Computed values

We ran r2SCAN+D3(BJ)-ATM on Sn4Tl4Ca4LiNa3 in P-43m, no. 215 (remark: doubtful: the k-mesh, or the interpolation on it, may be too coarse) and found that its mixing enthalpy with respect to F-43m NaCaTlSn and F-43m LiCaTlSn is -2.697 meV/atom.